Computed values

- O interstitial near the SiO$_{2}$/Si$_{3}$N$_{4}$ interface, site in a-Si$_{3}$N$_{4}$ at 2.4 Å from interface no. 1, coordinated by 2 Si in the 0 state and by 2 Si in the -2 state: TASK (remark: one site in one model; a metastable level in HSE06; the same calculation in HSE06 missed its lab check) transition level above valence band of amorphous Si3N4 (0/-1) 1.45 eV, transition level above valence band of amorphous Si3N4 (-1/-2) 0.85 eV